Computed values

Compound  Case  Functional  Remark  ¹¹⁵In nuclear quadrupole coupling constant (C_Q) [MHz]  Electric field gradient asymmetry parameter
non-crystalline InGaZnO$_4$  In atom (bonded to 6 O; 3.80 Å from the defect) at an O vacancy holding two H (charge 0; as two H on metals; the missing O was bonded to 2 Ga and 1 Zn; nearest metals Ga at 1.7 Å, Ga at 1.9 Å, Zn at 2.0 Å, Zn at 3.8 Å and In at 3.9 Å)  r²SCAN  such values missed their lab check, which had only other elements; a learned potential made the glass; the sign means little, as η is near 1  -243  0.90